substrate-free ZrO₂ film 6 cation layers thick, cut parallel to the (001) plane of the monoclinic P21/c crystal, 2×1 cell, bare, doped with 2 Dy for Zr and 1 O vacancy per 54 Å² cell, dopants in the middle layers / r2SCAN on r2SCAN+rVV10 geometries (remark: not checked against measurements; includes the doped film's leaving its phase) / energy of solution per Dy ion, bixbyite Dy₂O₃ taken up, monoclinic ZrO₂ given off 0.198 eV per Dy / unsigned change in vacuum-level step relative to the undoped film 0.04 eV
diamond (carbon), substitutional hafnium (HfC), in its lowest form at each charge / DD-r2SCAN / relaxation volume of the defect with charge -1, electron chemical potential at the VBM 16.5 Å^3 / trace of the relaxation volume tensor for q = -1, EF at the CBM 15.6 Å^3 / lowest (most negative or least positive) strain derivative of the formation energy among defect orientations, (001) biaxial tension, charge state -1, Fermi level at the valence band maximum -883 meV/% / biaxial strain coefficient of the defect formation energy ((001) plane, tensile positive), highest value over all orientations, charge state -1, Fermi energy at the valence-band edge -816 meV/% / minimum ∂E_form/∂ε over orientations, uniaxial tension along [110] with lateral relaxation, charge state -1, Fermi level at Ev -437 meV/% / maximum strain derivative of the defect formation energy over orientations, uniaxial tension along [110], charge state -1, Fermi level at the VBM -404 meV/%
wurtzite AlN (P63mc), Ge on Al's site next to Zr on Al's site, charge +1, spin 1/2, about Cs symmetry, nucleus: N with 1 Ge at 1.89 Å and 3 Al at 1.91 to 1.93 Å, 5.02 Å from the atom with the most spin / DD-PBE0 on HSE06 geometries (remark: this charge is never the stable one) / isotropic hyperfine parameter A_iso of ¹⁴N 4.82 MHz / axial part b of the ¹⁴N hyperfine interaction (A∥ = a_iso + 2b) 0.38 MHz / ¹⁴N quadrupole coupling constant e²qQ/h 1.80 MHz / atomic spin population (Voronoi partitioning) 0.008 electrons
zinc-blende CdTe (F-43m), K on Cd's site / HSE06 / d_min(K–Te), q = +1 3.42 angstrom / off-center displacement of K (charge state +1) 1.50 angstrom / d_min(K–Te), q = -1 3.13 angstrom / off-center displacement of K (charge state -1) 2.18 angstrom
SiO₂(101) (α-cristobalite, 4.9 single silanols/nm²), reaction Al-O-H* + InMe3 → Al-O-InMe2* + CH4 (next cycle's ligand exchange; following O-H* + AlMe3 → O-AlMe2* + CH4 and then O-AlMe2* + H2O → O-AlMe(OH)* + CH4 and then O-AlMe(OH)* + H2O → O-Al(OH)2* + CH4; the grafted Al is bonded to one O and one OH of the surface), 1.63 nm² cell / r2SCAN+rVV10 (remark: the reference surface relaxed to a lower form; the starting fragment isn't quite the equation's) / vacuum-referenced highest occupied level of the unreacted slab -7.57 eV / vacuum-referenced LUMO level of the slab prior to the reaction -1.36 eV / Δμz per cell at the TS relative to the surface before reaction (z along the outward normal) 0.19 e Å
C on N's site with added H near the interface of SiO2 on the polar faces of GaN, 3.9 Å into the GaN from interface 1, the Ga face, (0001), of GaN against SiO2 / HSE06 (remark: one site in one model) / net spin polarization N↑ − N↓ in charge state 0 0.00 Bohr magnetons
bare Mo(110), surface Mo atom (bonded to H and 10 Mo; 0.1 Å above the adsorbate-free surface's top heavy atom) beside intact adsorbed (3-aminopropyl)triethoxysilane, coverage 0.65 per nm² / r2SCAN on r2SCAN+rVV10 geometries / Bader atomic charge q(Mo) in the electronic ground state -0.02 e / Mo Bader charge (core-hole state, incl. hole charge) -0.47 e
antiferrodistortive strontium titanate, molybdenum substituting for titanium (MoTi), charge +2 / r²SCAN / 6-atom average of the O net atomic charge (Bader) at 1.9 Å from the defect center -1.23 e / 8-atom average of the Sr net atomic charge (Bader) at 3.4 Å from the defect center 1.64 e / net atomic charge from Bader analysis for one Ti atom 4.0 Å from the center of the defect 2.30 e / 2-atom average of the O net atomic charge (Bader) at 4.3 Å from the defect center -1.29 e / net atomic charge from Bader analysis for one Ti atom 5.5 Å from the center of the defect 2.30 e
bare Pd(111) surface, Cl atom (bonded to 3 Pd of the surface; one of 2 alike) of reacted Si2Cl6 (split into Cl3Si (on Pd), 2 × Cl (on Pd) and ClSi (on Pd)), coverage 0.95 per nm² / RPBE ΔSCF on r2SCAN+rVV10 geometries (remark: its lab check passed, but had no case like this; other products may be lower) / binding energy of the Cl 2p3/2 photoemission line (zero at the Fermi level, calibrated using one measured line) 197.97 eV
activated complex through which NbF₅ and BBr₃ exchange ligands in the gas phase to form NbBrF₄ and BBr₂F, singlet path / ωB97X-D3(BJ) / absolute frequency of the imaginary mode 235 cm-1 / overall charge on the first reactant's atoms by Hirshfeld (stockholder) partitioning -0.07 e
periclase (magnesium oxide), hydrogen-scandium pair (Hᵢ–Sc_Mg), charge +1, spin 1/2, about C3v symmetry, nucleus: Mg with 6 O at 2.08 to 2.11 Å, 3.38 Å from the atom with the most spin, mean of 3 alike / HSE06 (remark: this charge is never the stable one) / ²⁵Mg NQCC -0.99 MHz / quadrupole asymmetry parameter 0.12 / atomic spin population (Voronoi partitioning) 0.003 electrons
aqueous cleavage of the Si-Si bond of SiH2(NH2)-SiH3 (a cluster model of silicon-rich nitride) by F⁻, 3 further explicit waters, etchant at 1 mol/L, associative path / DLPNO-CCSD(T)/CBS//B3LYP-D4 plus ωB97M-V/SMD solvation (remark: this method missed its lab check) / Gibbs free energy of the reactant complex relative to the separated reactants at 25 °C 33.8 kJ mol⁻¹ / G_rel of the 1st TS (forming Si–F bond, 25 °C, zero at separated reactants) 52.1 kJ mol⁻¹ / Gibbs energy change from the separated reactants to the first intermediate (adduct) at 25 °C 39.3 kJ mol⁻¹ / relative Gibbs energy of TS2 (hydrogen transfer, 25 °C, separated reactants as zero) 59.5 kJ mol⁻¹ / Gibbs free energy change from the separated reactants to the second intermediate, an adduct, at 25 °C 41.5 kJ mol⁻¹ / Gibbs energy of the third activated complex (Si-O bond forming) minus the summed Gibbs energies of the individual reactants at 25 °C 78.3 kJ mol⁻¹